Computed values

Q: What does r2SCAN+rVV10 give for a CdIn2Se2S2(310) slab [F-43m]?
A: The surface formation energy is 0.62 J/m2.

Q: What does r2SCAN+U give for NaV3O5(PO4)2 [Pna21]?
A: The G is 23 GPa and the modulus of elasticity is 57 GPa.

Task: estimate the r2SCAN result for a DyTiFe5Co6(101) slab [Imm2].
Answer: surface formation energy 2.14 J/m2

Task: estimate the r2SCAN+rVV10 result for Dy5Sb2 [Cmcm] (remark: 4f levels left out).
Answer: calculated E_g 0.00 eV

Task: estimate the r2SCAN result for Nb5W3 [Im-3m].
Answer: magnetic moment 0.00 μB per atom

Task: estimate the r2SCAN result for Nd2Mn3Cu9As7 [P-6] (remark: 4f moments left out; the magnetic order is undecided).
Answer: magnetic moment 0.23 μB per atom

Q: What does G₀W₀@r2SCAN (with r2SCAN's spin-orbit coupling added) give for ordered GaSe0.75S0.25 [P63mc]?
A: The calculated lowest direct G₀W₀ quasiparticle gap including SOC is 2.36 eV and the calculated direct QP gap minus fundamental QP gap (G_0W_0, SOC included) is 0.00 eV.

Task: estimate the r2SCAN+rVV10 result for Ca10AlTi8NbSi10O50 [P-1].
Answer: magnetic moment 0.00 μB per atom

Task: estimate the HSE06, on the structure from r2SCAN+U, of the electrons alone, at long wavelengths result for PbVO3 [P4mm].
Answer: n_HSE06 2.270 and birefringence Δn calculated with HSE06 0.028

Task: estimate the r2SCAN result for Li2HgSnTe4 [I-42m].
Answer: lattice thermal conductivity along the most conductive direction at 300 K (BTE, r2SCAN) 1.87 W/m-K

Q: What does DD-r2SCANH with spin-orbit coupling give for AlTe [P-6m2]?
A: The energy by which the lowest direct gap exceeds the band gap with the DD-r2SCANH functional is 0.93 eV.

Task: estimate the r2SCAN result for a Sc4MgIn3(100) slab [Pmma].
Answer: surface formation energy 1.11 J/m2

Q: What does ensemble Monte Carlo (on r2SCAN's valleys corrected by HSE06) give for Cs2GeSe3 [C2/m]?
A: The maximum electron drift velocity is 0.23 10⁷ cm/s, the field required for 90% of maximum electron velocity is 810 kV/cm, the electron mobility parallel to the electric field (Monte Carlo) is 4 cm² V⁻¹ s⁻¹, the average electron energy at 20 kV/cm is 0.048 eV, the average electron transit velocity for the first 50 nm traveled in a 20 kV/cm field is 0.01 10⁷ cm/s and the electron drift velocity at 20 kV/cm is 0.0082 10⁷ cm/s.

Q: What does Boltzmann equation in r2SCAN+U give for Ca2VO3 [C2/m] (temperature: 300, grain: 20)?
A: The average phonon linewidth-to-frequency ratio at 300 K from the Boltzmann transport equation with r2SCAN+U is 0.97 %.

Q: What does r2SCAN give for the (102) surface of MgBeSe2 [I-42d]?
A: The ionization energy is 6.33 eV.

Task: estimate the r2SCAN result for Sc8N5 [R-3m].
Answer: formation energy from the elements -1.67 eV atom⁻¹

Task: estimate the anisotropic Eliashberg theory in r2SCAN result for ordered TiGe0.25Si1.75 [I212121].
Answer: r2SCAN superconducting critical temperature from the anisotropic Eliashberg equations 0.0 K

Q: What does r2SCAN give for ScTi4Se8 [C2]?
A: The volume is 22.2 Å^3/atom.

Task: estimate the r2SCAN result for MnZn2 [I41/amd].
Answer: formation energy from the elements -0.09 eV atom⁻¹

Q: What does r2SCAN+rVV10 give for rhombohedral Sb2Te3 [R-3m] (temperature: 300)?
A: The 4ph scattering rate Γ_4ph normalised by the total rate for heat-carrying modes at 300 K (BTE with r2SCAN force constants) is 9.2 % and the Λ at κ_cum/κ_L = 0.5 (r2SCAN phonon BTE, 300 K) is 14.8 nm.

Task: estimate the r2SCAN result for a MgPo(100) slab [F-43m].
Answer: surface formation energy 0.39 J/m2

Q: What does Meep, on r2SCAN+rVV10 give for In2SnTe [I-42d] (gap: own, wavelength: 365, period: 100, width: 30, height: 150)?
A: The extinction ratio of the wire grid at 365 nm is 36.1 dB and the transmission of the wire grid at 365 nm is 63 %.

Q: What does anisotropic Eliashberg theory in PBEsol give for ScZrTcRu [F-43m]?
A: The anisotropic Eliashberg T_c is 3.4 K.

Task: estimate the r2SCAN result for Li2ZrN2 [P-3m1].
Answer: volume 10.1 Å^3/atom

Task: estimate the r2SCAN+rVV10 result for BeCdSi2P4 [I-4].
Answer: density ρ 3.34 g/cm³, energy above the lowest-energy combination of other phases 46 meV atom⁻¹ and atomisation energy per atom 3.95 eV atom⁻¹

Q: What does r2SCAN give for ScCo2 [Fd-3m] (NM calculation)?
A: The G is 71.6 GPa and the modulus of elasticity is 189 GPa.

Task: estimate the Boltzmann equation in r2SCAN result for KLaSe2 [R-3m].
Answer: off-diagonal share of the lattice thermal conductivity at 300 K from r2SCAN Boltzmann transport 1.80 %, max/min LTC anisotropy at 300 K (DFT-r2SCAN + BTE) 3.08, smallest eigenvalue of the κ_L tensor at 300 K (r2SCAN-BTE) 1.68 W/m-K, mode-averaged phonon linewidth normalized by frequency at 300 K with the r2SCAN meta-GGA 1.3 % and κ_l,avg at T = 300 K (r²SCAN) 4.01 W/m-K

Q: What does vdW-DF-cx give for Ta3Se2 [I4/mmm]?
A: The density ρ is 12.24 g/cm³, the energy above the lowest-energy combination of other phases is 30 meV atom⁻¹ and the DOS(E_F) is 0.42 per eV per atom.

Task: estimate the r2SCAN result for Ni19Ge12 [C2].
Answer: G 62 GPa and modulus of elasticity 167 GPa

Task: estimate the r2SCAN, without spin-orbit coupling, over all directions result for SrAu2GeSe4 [I222].
Answer: electron band mass 0.50 m_e

Q: What does G0W0 with spin-orbit coupling give for olivine-type Mg2SiSe4?
A: The calculated E_g is 3.84 eV.

Task: estimate the r2SCAN result for a Li5NbO5(110) slab [P-1].
Answer: surface formation energy 0.64 J/m2